I randomly substituted for Ru in hexagonal Ru [P63/mmc] (defect-to-lattice-site ratio 6.2:100) was studied in PBEsol, where its typical I–I nearest-neighbor distance equals 3.67 Å, its typical distance d(I–Ru) to the closest Ru atom equals 2.65 Å and its typical Ru–Ru nearest-neighbor distance equals 2.59 Å.